First-principles data

| formula | system | theory | remark | result |
|---|---|---|---|---|
| bare amorphous HfO2 | surface Hf atom (bonded to 5 O, and to Cl of the adsorbate; 1.9 Å below the adsorbate-free surface's top heavy atom) beside reacted HfCl4 (split into Cl3Hf (on Hf and O) and Cl (on Hf)), coverage 0.84 per nm² | r2SCAN ΔSCF on r2SCAN+rVV10 geometries | its lab check passed, but had no case like this; one small patch, and a learned potential made the glass; other products may be lower; less sure for a transition metal in a compound | Hf 4f7/2 CLS relative to the substrate component -0.15 eV; Hf 4f7/2 core-level shift excluding final-state screening, relative to the same line of the substrate -0.15 eV; final-state relaxation term in BE(Hf 4f7/2) − BE(substrate Hf 4f7/2) 0.00 eV |
| hydroxylated monoclinic ZrO2(-111), with 4.5 bridging OH per nm² | Hf atom (bonded to 6 C and 2 Cl, and to 2 O of the surface) of intact adsorbed HfCp2Cl2, coverage 0.75 per nm² | PBEsol ΔSCF on r2SCAN+rVV10 geometries | not checked against measurements; partly dissociated, with a bond stretched by over 18%; at best metastable, as a reacted form is lower; a bond of the surface opens; less sure for a transition metal in a compound | core-level Hf 4f7/2 binding-energy shift (relative to Hf bonded to 2 Cl and 10 C in gaseous HfCp2Cl2) -1.02 eV |